Q: What does DFT (r2SCAN) give for Ni4Sn in Imma?
A: The average QTAIM charge of Ni is -0.14 e and the average QTAIM charge of Sn is 0.55 e.

Q: What does DFT (r2SCAN) give for MgAg2Al in P4/mmm?
A: The cell volume per atom is 16.8 Å3/atom.

Task: estimate the r²SCAN+rVV10 result for Sr2MgBiSb in Cmc21.
Answer: average QTAIM charge of Sr 1.39 e, average QTAIM charge of Mg 1.48 e, average QTAIM charge of Bi -2.12 e and average QTAIM charge of Sb -2.15 e

Q: What does r²SCAN+rVV10 give for NaOsCl6 in R-3?
A: The magnetic moment is 0.00 μB per atom.

Task: estimate the r²SCAN+U result for Ca3Mo2Si3O12 in Ia-3d.
Answer: K/G 2.08, longitudinal sound velocity 7.53 km/s, transverse elastic wave velocity vt 4.08 km/s, average sound velocity 4.55 km/s, θ_Debye 598 K and minimum lattice thermal conductivity 1.7 W/mK

Q: What does DFT (r2SCAN) give for CaMg3Pt2 in C2/m?
A: The 5d orbital population per Pt atom (occupied states) is 9.6 and the EF-referenced center of mass of the occupied Pt 5d partial DOS is -3.12 eV.

Task: estimate the r²SCAN+U result for CuMgMn3O8 in C2/m.
Answer: TMF 162 K, TCW 102 K and magnon bandwidth W 62 meV

Task: estimate the r²SCAN+rVV10 result for La3Bi7 in Cmmm.
Answer: electronic density of states at the Fermi level N(EF) 0.54 per eV per atom

Q: What does r²SCAN+rVV10 give for Zr4SnSe8 in R-3m?
A: The 4d orbital population per Zr atom (occupied states) is 2.8, the 5s orbital population per Sn atom (occupied states) is 1.8, the EF-referenced center of mass of the occupied Sn 5s partial DOS is -6.62 eV, the 5p orbital population per Sn atom (occupied states) is 1.6, the 4p orbital population per Se atom (occupied states) is 4.5 and the EF-referenced center of mass of the occupied Se 4p partial DOS is -3.73 eV.

Q: What does r²SCAN+rVV10 give for Ba2BiCuS5 in Cmc21?
A: The N(EF) including spin-orbit coupling is 0.41 per eV per atom.

Q: What does DFT (r2SCAN) give for Zr5TiRh6 in C2/m?
A: The 4d orbital population per Zr atom (occupied states) is 2.9, the EF-referenced center of mass of the occupied Zr 4d partial DOS is -2.62 eV, the 3d orbital population per Ti atom (occupied states) is 2.7, the EF-referenced center of mass of the occupied Ti 3d partial DOS is -2.66 eV, the 4d orbital population per Rh atom (occupied states) is 8.3 and the EF-referenced center of mass of the occupied Rh 4d partial DOS is -3.11 eV.

Q: What does DFT (r2SCAN) give for La3Pd4Ga4 in Immm (remark: elastically unstable)?
A: The elastic constant C11 is 150 GPa, the elastic constant C12 is 85.8 GPa, the elastic constant C13 is 58.2 GPa, the elastic constant C22 is 115 GPa, the elastic constant C23 is 70.2 GPa and the elastic constant C33 is 136 GPa.